With r2SCAN meta-GGA, we obtain for C adatom on bcc W(110), one per surface cell (slab supercell with a 114 Å² surface area per side) an average interfacial W-C bond length (added atoms to substrate) of 2.20 Å.